Calculated properties

- La₂YScO₆ in No. 187: MACE-MPA-0+D3(BJ) (machine-learned potential) B_0 107 GPa
- MgLa₂Pt₃Sn₄ in No. 21: r2SCAN unit cell dimension a 6.359 Å, length of lattice vector b 6.364 Å, lattice parameter c 11.47 Å